Relaxed structures from a DFT study of the In vacancy at the P core of the Lomer edge dislocation in InP (F-43m)

They can include metastable forms and reference structures, such as a clean host or a free molecule. Learned potentials proposed many of the starting structures, and made any amorphous part.

The defect in the dipole's cell (In279P280, charge -1), relaxed in r2SCAN:
559
Lattice="20.6708 -20.9767 -2.0937 20.6722 20.9767 2.0832 0 0 16.707" pbc="T T T"
In 25.399 -6.668 -0.052
In 29.597 -6.587 -0.055
P 27.453 -5.073 -0.106
P 31.695 -4.983 -0.09
In 34.363 -0.621 -0.059
In 20.698 -18.755 -0.01
P 18.721 -17.204 -0.009
P 22.859 -17.248 -0.011
In 21.264 -12.761 -0.012
In 25.402 -12.783 -0.019
In 17.195 -12.661 -0.01
In 13.11 -12.494 -0.002
P 27.559 -11.324 -0.029
P 19.27 -11.207 -0.009
P 23.35 -11.244 -0.02
P 11.034 -11.092 0.023
P 15.207 -11.127 -0.001
In 8.96 -6.923 0.021
In 13.097 -6.923 0.014
In 17.18 -6.852 0.006
In 21.206 -6.737 -0.01
In 33.794 -6.603 -0.046
P 11.028 -5.536 0.01
P 6.943 -5.435 0.014
P 15.113 -5.437 0.005
P 19.118 -5.241 -0.002
P 23.239 -5.214 -0.015
P 35.984 -5.161 -0.024
In 9.656 -1.218 0.013
In 12.396 -1.219 -0.003
In 1.563 -0.758 -0.003
In 5.725 -0.838 0.001
In 16.323 -0.841 -0.005
In 20.476 -0.761 -0.011
In 24.676 -0.719 -0.02
In 38.679 -0.724 -0.024
P 25.466 -8.213 2.037
P 29.627 -8.166 2.034
In 27.295 -3.603 2.012
In 31.691 -3.467 2.02
P 34.019 -2.082 2.048
P 29.386 -2.019 1.96
In 33.443 2.765 2.044
P 20.236 -20.201 2.081
In 23.127 -15.771 2.076
In 19.003 -15.738 2.08
P 25.284 -14.294 2.071
P 21.112 -14.239 2.076
P 17.11 -14.086 2.084
In 19.289 -9.76 2.082
In 27.557 -9.763 2.053
In 31.694 -9.776 2.053
In 11.033 -9.705 2.124
In 15.194 -9.741 2.107
In 23.378 -9.729 2.06
P 8.934 -8.332 2.11
P 13.125 -8.329 2.105
P 17.246 -8.284 2.094
P 21.306 -8.218 2.077
In 11.027 -4.125 2.097
In 7.069 -4.013 2.1
In 14.984 -4.015 2.091
In 18.898 -3.769 2.084
In 23.024 -3.726 2.074
In 36.121 -3.638 2.057
P 9.077 -2.573 2.1
P 12.976 -2.573 2.087
P 5.261 -2.274 2.091
P 16.792 -2.276 2.084
P 20.879 -2.219 2.079
P 25.049 -2.188 2.067
P 38.346 -2.198 2.069
In 8.506 2.02 2.085
In 13.542 2.018 2.083
In 4.211 2.193 2.085
In 17.833 2.19 2.083
In 22.008 2.22 2.088
In 26.093 2.257 2.096
In 37.272 2.251 2.069
In 29.899 2.839 2.122
P 11.024 3.223 2.079
P 6.461 3.624 2.081
P 15.586 3.623 2.08
P 19.853 3.728 2.084
P 23.979 3.776 2.094
P 35.561 4.066 2.075
P 31.702 4.511 2.138
In 8.947 8.032 2.072
In 13.103 8.029 2.073
In 17.322 8.187 2.079
In 21.461 8.21 2.091
In 25.523 8.327 2.112
In 29.6 8.538 2.131
P 11.026 9.629 2.064
P 15.165 9.645 2.071
P 19.376 9.722 2.084
P 23.447 9.773 2.097
P 27.494 9.88 2.109
In 25.541 14.139 2.101
In 21.529 14.232 2.09
In 17.364 14.252 2.078
P 19.495 15.749 2.085
P 23.604 15.746 2.091
P 27.775 4.102 2.16
P 27.558 -11.319 4.146
In 25.372 -6.705 4.135
In 29.589 -6.623 4.13
In 33.804 -6.628 4.135
P 35.977 -5.159 4.144
P 27.427 -5.137 4.104
P 31.697 -5.034 4.11
In 28.972 -0.632 4.104
P 30.582 1.387 4.148
P 32.81 1.392 4.15
P 13.094 12.801 4.136
In 20.71 -18.754 4.169
P 18.735 -17.202 4.169
P 22.868 -17.246 4.166
In 21.268 -12.757 4.162
In 25.402 -12.78 4.156
In 17.196 -12.661 4.181
P 19.271 -11.207 4.173
P 23.353 -11.237 4.152
P 11.024 -11.112 4.212
P 15.198 -11.139 4.209
In 8.958 -6.922 4.196
In 13.097 -6.92 4.193
In 17.178 -6.852 4.18
In 21.202 -6.736 4.166
P 11.027 -5.535 4.186
P 6.942 -5.434 4.189
P 15.113 -5.434 4.181
P 19.114 -5.239 4.172
P 23.236 -5.215 4.162
In 9.657 -1.217 4.187
In 12.396 -1.219 4.173
In 1.572 -0.76 4.176
In 5.728 -0.838 4.177
In 16.323 -0.842 4.173
In 20.478 -0.764 4.17
In 24.693 -0.728 4.165
In 38.703 -0.73 4.163
In 34.417 -0.634 4.151
P 7.941 0.627 4.175
P 14.111 0.626 4.171
P 3.758 0.746 4.175
P 18.291 0.744 4.171
P 22.483 0.773 4.172
P 26.702 0.84 4.175
P 36.693 0.834 4.162
In 11.023 4.821 4.166
In 6.657 5.12 4.168
In 15.39 5.116 4.168
In 19.591 5.203 4.173
In 23.714 5.236 4.188
In 35.683 5.494 4.171
In 31.695 5.839 4.248
P 8.923 6.463 4.162
P 13.125 6.46 4.163
P 17.435 6.677 4.168
P 21.606 6.733 4.177
P 25.593 6.905 4.21
P 29.587 7.14 4.215
P 33.803 7.137 4.203
In 15.164 11.203 4.155
In 19.358 11.226 4.171
In 23.436 11.216 4.191
In 27.512 11.269 4.209
P 17.271 12.73 4.165
P 25.461 12.716 4.192
P 21.417 12.753 4.179
In 19.704 17.244 4.169
In 23.824 17.215 4.177
P 21.841 18.761 4.171
In 13.102 -12.513 4.256
In 27.688 5.517 4.26
P 25.287 -14.29 6.246
In 27.555 -9.769 6.237
In 31.696 -9.781 6.235
In 23.373 -9.737 6.245
P 25.459 -8.225 6.233
P 29.627 -8.176 6.227
In 27.268 -3.653 6.215
In 36.132 -3.655 6.24
In 31.705 -3.505 6.211
P 29.373 -2.125 6.17
P 34.033 -2.114 6.229
In 8.946 8.035 6.247
In 13.099 8.032 6.248
P 11.024 9.633 6.239
P 15.161 9.649 6.245
In 17.362 14.254 6.25
P 20.247 -20.201 6.257
In 23.13 -15.766 6.252
In 19.006 -15.731 6.255
P 21.115 -14.233 6.251
P 17.095 -14.098 6.267
In 19.29 -9.758 6.262
In 11.025 -9.705 6.298
In 15.199 -9.726 6.293
P 8.929 -8.328 6.286
P 13.12 -8.328 6.282
P 17.252 -8.275 6.273
P 21.307 -8.217 6.255
In 11.027 -4.121 6.271
In 7.07 -4.01 6.274
In 14.985 -4.012 6.267
In 18.897 -3.768 6.259
In 23.022 -3.727 6.253
P 9.078 -2.569 6.275
P 12.977 -2.571 6.263
P 5.262 -2.272 6.267
P 16.792 -2.275 6.262
P 20.878 -2.221 6.258
P 25.05 -2.195 6.254
P 38.352 -2.203 6.251
In 8.509 2.021 6.262
In 13.542 2.018 6.26
In 4.218 2.193 6.262
In 17.834 2.19 6.26
In 22.017 2.219 6.263
In 26.117 2.241 6.291
In 37.29 2.25 6.258
In 29.93 2.735 6.289
In 33.47 2.743 6.27
P 11.025 3.224 6.256
P 6.465 3.626 6.258
P 15.586 3.623 6.257
P 19.856 3.726 6.26
P 23.994 3.767 6.268
P 27.824 4.06 6.32
P 35.576 4.063 6.258
P 31.695 4.46 6.315
In 17.317 8.19 6.253
In 21.455 8.213 6.262
In 25.521 8.32 6.312
In 29.599 8.495 6.327
P 19.372 9.723 6.258
P 23.447 9.77 6.282
P 27.503 9.861 6.298
In 25.537 14.142 6.278
In 21.526 14.233 6.268
P 23.601 15.749 6.266
P 19.491 15.753 6.258
In 20.719 -18.748 8.341
P 18.744 -17.195 8.341
P 22.875 -17.242 8.341
In 21.263 -12.76 8.343
In 25.401 -12.782 8.337
P 27.558 -11.322 8.329
P 19.267 -11.208 8.349
P 23.349 -11.242 8.336
In 21.205 -6.734 8.344
In 25.375 -6.706 8.329
In 29.595 -6.615 8.318
In 33.81 -6.627 8.321
P 19.121 -5.232 8.349
P 23.238 -5.216 8.34
P 35.989 -5.169 8.328
P 27.426 -5.139 8.323
P 31.709 -5.032 8.317
In 20.481 -0.763 8.349
In 29.029 -0.683 8.281
In 34.429 -0.656 8.333
In 38.715 -0.73 8.344
P 14.111 0.626 8.349
P 18.292 0.744 8.348
P 22.486 0.772 8.348
P 36.707 0.83 8.341
P 30.613 1.339 8.34
P 32.832 1.356 8.344
In 11.024 4.824 8.342
In 6.659 5.123 8.345
In 15.388 5.119 8.344
In 19.586 5.206 8.345
In 23.705 5.246 8.348
P 8.924 6.467 8.338
P 13.124 6.464 8.339
P 17.431 6.681 8.343
P 21.6 6.739 8.348
In 15.169 11.198 8.335
In 19.36 11.225 8.347
P 17.274 12.73 8.338
P 13.099 12.793 8.324
In 19.709 17.242 8.346
P 21.845 18.761 8.349
In 17.192 -12.663 8.354
In 13.092 -12.529 8.404
P 11.021 -11.115 8.384
P 15.187 -11.15 8.376
In 8.958 -6.911 8.367
In 13.096 -6.913 8.364
In 17.185 -6.84 8.355
P 11.027 -5.528 8.361
P 6.941 -5.427 8.364
P 15.114 -5.43 8.356
In 9.659 -1.216 8.364
In 12.398 -1.219 8.351
In 1.581 -0.76 8.355
In 5.734 -0.838 8.355
In 16.324 -0.841 8.351
In 24.713 -0.716 8.352
P 7.944 0.628 8.352
P 3.765 0.747 8.352
P 26.725 0.836 8.372
In 35.67 5.471 8.368
P 25.625 6.864 8.387
P 33.719 7.032 8.416
P 29.604 7.083 8.404
In 23.44 11.208 8.376
In 27.509 11.271 8.381
P 21.422 12.749 8.357
P 25.459 12.717 8.367
In 23.827 17.216 8.353
In 27.718 5.443 8.453
In 31.634 5.643 8.517
P 20.291 -20.196 10.432
In 23.125 -15.769 10.432
In 18.997 -15.736 10.434
P 25.283 -14.294 10.426
P 21.108 -14.238 10.432
P 17.088 -14.099 10.441
In 19.292 -9.757 10.436
In 27.559 -9.767 10.418
In 31.699 -9.778 10.415
In 15.205 -9.715 10.445
In 23.374 -9.737 10.426
P 17.258 -8.268 10.441
P 21.309 -8.217 10.431
P 25.461 -8.226 10.422
P 29.63 -8.174 10.41
In 11.029 -4.12 10.45
In 14.987 -4.012 10.444
In 18.902 -3.764 10.438
In 23.031 -3.722 10.427
In 27.313 -3.595 10.414
In 36.141 -3.649 10.417
In 31.71 -3.445 10.397
P 12.98 -2.571 10.441
P 5.267 -2.271 10.445
P 16.794 -2.273 10.441
P 20.881 -2.215 10.44
P 25.053 -2.186 10.44
P 38.373 -2.207 10.429
P 29.4 -2.055 10.42
P 34.076 -2.098 10.434
In 8.514 2.022 10.438
In 13.538 2.02 10.435
In 4.225 2.197 10.437
In 17.824 2.193 10.433
In 21.995 2.225 10.428
In 37.298 2.266 10.428
P 11.025 3.227 10.433
P 6.47 3.628 10.434
P 15.579 3.626 10.433
P 19.841 3.732 10.434
P 23.954 3.792 10.433
P 35.528 4.025 10.438
In 8.948 8.034 10.427
In 13.104 8.031 10.428
In 17.324 8.187 10.433
In 21.465 8.209 10.441
P 11.027 9.631 10.421
P 15.167 9.647 10.427
P 19.38 9.722 10.436
In 25.539 14.146 10.45
In 17.369 14.248 10.427
In 21.529 14.234 10.44
P 19.496 15.75 10.432
P 23.603 15.751 10.441
In 11.024 -9.69 10.456
P 8.928 -8.318 10.456
P 13.123 -8.321 10.451
In 7.073 -4.01 10.452
P 9.08 -2.568 10.453
In 26.074 2.302 10.458
P 27.927 3.964 10.495
In 25.547 8.28 10.487
In 29.592 8.494 10.474
P 23.472 9.747 10.462
P 27.499 9.859 10.467
In 33.466 2.602 10.566
P 31.537 4.175 10.55
In 29.863 2.252 10.73
In 29.106 -0.103 12.236
In 20.688 -18.747 12.526
P 18.704 -17.198 12.525
P 22.855 -17.246 12.521
In 21.264 -12.761 12.52
In 25.401 -12.783 12.514
In 17.195 -12.66 12.524
In 13.105 -12.49 12.521
P 27.559 -11.324 12.506
P 19.27 -11.207 12.524
P 23.35 -11.244 12.515
P 11.025 -11.094 12.544
P 15.204 -11.129 12.529
In 8.958 -6.913 12.545
In 13.097 -6.915 12.539
In 17.185 -6.841 12.53
In 21.207 -6.734 12.519
In 25.384 -6.691 12.508
In 29.605 -6.601 12.492
In 33.805 -6.61 12.501
P 11.028 -5.53 12.538
P 6.942 -5.428 12.542
P 15.114 -5.432 12.533
P 19.122 -5.233 12.525
P 23.24 -5.214 12.515
P 35.99 -5.162 12.51
P 27.44 -5.122 12.494
P 31.707 -5.006 12.489
In 9.661 -1.219 12.544
In 12.398 -1.222 12.53
In 1.611 -0.76 12.531
In 5.746 -0.838 12.533
In 16.312 -0.841 12.53
In 20.451 -0.759 12.528
In 24.633 -0.707 12.525
In 38.79 -0.736 12.514
In 34.516 -0.538 12.492
P 7.952 0.629 12.529
P 14.106 0.627 12.524
P 3.783 0.75 12.528
P 18.274 0.748 12.523
P 22.44 0.786 12.519
P 36.82 0.824 12.509
P 26.581 0.876 12.532
P 32.687 1.149 12.49
In 11.026 4.823 12.522
In 6.658 5.121 12.524
In 15.396 5.117 12.524
In 19.602 5.203 12.526
In 23.724 5.242 12.53
In 35.675 5.457 12.518
In 31.619 5.66 12.528
P 8.924 6.464 12.517
P 13.129 6.461 12.518
P 17.443 6.677 12.523
P 21.617 6.736 12.531
In 15.17 11.201 12.516
In 19.361 11.225 12.524
In 23.436 11.215 12.535
In 27.509 11.281 12.542
P 17.276 12.73 12.519
P 25.456 12.723 12.538
P 13.101 12.797 12.51
P 21.42 12.754 12.529
In 19.721 17.236 12.521
In 23.833 17.215 12.53
P 21.854 18.761 12.527
In 27.776 5.39 12.566
P 25.675 6.824 12.579
P 33.716 7.017 12.566
P 29.598 7.1 12.568
P 29.423 -1.828 14.367
In 33.389 2.6 14.407
In 27.356 -3.491 14.506
In 31.69 -3.368 14.529
P 20.222 -20.202 14.61
In 23.123 -15.771 14.608
In 18.996 -15.736 14.61
P 25.282 -14.296 14.602
P 21.107 -14.239 14.608
P 17.089 -14.099 14.608
In 19.293 -9.756 14.611
In 27.561 -9.765 14.59
In 31.697 -9.777 14.59
In 11.027 -9.695 14.635
In 15.205 -9.718 14.618
In 23.375 -9.735 14.601
P 8.93 -8.322 14.634
P 13.124 -8.323 14.628
P 17.258 -8.269 14.617
P 21.31 -8.216 14.607
P 25.464 -8.224 14.59
P 29.631 -8.17 14.58
In 11.029 -4.124 14.629
In 7.072 -4.013 14.633
In 14.986 -4.016 14.624
In 18.9 -3.77 14.617
In 23.03 -3.729 14.605
In 36.137 -3.642 14.597
P 9.079 -2.572 14.631
P 12.979 -2.574 14.62
P 5.266 -2.274 14.621
P 16.793 -2.277 14.616
P 20.88 -2.22 14.611
P 25.045 -2.18 14.597
P 38.368 -2.204 14.599
P 34.072 -2.08 14.556
In 8.509 2.022 14.618
In 13.552 2.02 14.614
In 4.21 2.196 14.619
In 17.861 2.196 14.614
In 22.069 2.235 14.613
In 26.18 2.286 14.616
In 37.241 2.275 14.594
P 29.922 2.794 14.628
P 11.029 3.224 14.611
P 6.462 3.626 14.613
P 15.601 3.622 14.611
P 19.891 3.73 14.615
P 24.058 3.799 14.63
P 35.45 4.03 14.601
In 8.949 8.033 14.604
In 13.104 8.03 14.605
In 17.324 8.187 14.61
In 21.462 8.211 14.618
In 25.531 8.314 14.625
In 29.594 8.527 14.628
P 11.027 9.629 14.598
P 15.167 9.646 14.605
P 19.378 9.723 14.614
P 23.456 9.765 14.623
P 27.495 9.877 14.631
In 25.54 14.145 14.627
In 21.529 14.235 14.618
In 17.368 14.252 14.608
P 19.497 15.752 14.613
P 23.604 15.75 14.619
P 31.507 4.274 14.668
P 28.066 3.992 14.78
In 28.964 -0.538 16.552
P 30.474 1.606 16.596
P 7.939 0.626 16.706
P 14.111 0.625 16.703
P 3.753 0.745 16.705
P 18.292 0.745 16.702
P 22.479 0.78 16.703
P 36.657 0.84 16.685
P 26.673 0.854 16.706
P 32.701 1.434 16.651
In 11.025 4.822 16.697
In 6.656 5.12 16.7
In 15.395 5.116 16.697
In 19.598 5.203 16.701
In 23.716 5.245 16.717
In 35.665 5.47 16.675
In 31.649 5.773 16.707
P 8.923 6.462 16.693
P 13.129 6.46 16.694
P 17.44 6.677 16.698
P 21.611 6.738 16.708
P 25.612 6.895 16.723
P 33.758 7.086 16.686
P 29.603 7.166 16.737
In 15.169 11.202 16.691
In 19.36 11.225 16.702
In 23.436 11.216 16.712
In 27.509 11.279 16.722
P 17.275 12.73 16.697
P 25.457 12.722 16.716
P 13.098 12.798 16.68
P 21.419 12.754 16.706
In 19.718 17.237 16.705
In 23.832 17.213 16.71
P 21.852 18.76 16.7
In 27.724 5.537 16.792
